DFT results

| crystal | case | method | average bond distance of Si to its bonded neighbors [Å] |
|---|---|---|---|
| wz-AlN:Mg,Si with 16.7% Mg and 16.7% Si as percentages of all cation sites | (0001) film at -1% biaxial strain, one quasi-random Al32Mg8Si8N48 cell | r²SCAN+rVV10 | 1.762 |